Simulation summary

* amorphous InGaZnO4 of low density (4.75 g/cm³), O atom (bonded to 1 In, 1 Ga and 1 Zn; 3.08 Å from the defect) at interstitial H (charge -1; as H on metal; nearest metals In at 1.9 Å, In at 1.9 Å, Ga at 3.2 Å, Ga at 3.2 Å and Zn at 3.3 Å): LAK on r2SCAN geometries (remark: such values missed their lab check; a learned potential made the glass; usually not the lowest form at this charge; includes a lasting rearrangement of the glass) C_Q (e²qQ/h) of ¹⁷O 5.17 MHz